Simulation summary

formula & case & method & remark & transition-state energy relative to the isolated neutral passivated site and gas-phase HF [eV] \\
\hline
Si dangling-bond defect of the Si_2O≡Si type near the interface of HfSiO$_{4}$ on Si(001) & 0.6 Å into the Si from interface 2, the lower (001) face of Si against HfSiO4, total charge 0, reaction: Si-H + HF → Si-F + H2 & r²SCAN & one path at one site in one model; an end point may not be fully relaxed; more than one step, with one saddle converged; HSE06 and r2SCAN have different tops; not checked against measurements & 1.10 \\